## Mn3Ta5 (P4/mmm)
r2SCAN-L results
remark: doubtful
imaginary part of the refractive index at 589 nm: 4.031

## SnZrHfS$_3$Se$_3$ (#8)
r2SCAN+D3(BJ) results
remark: doubtful
imaginary part of the refractive index at 589 nm: 0.982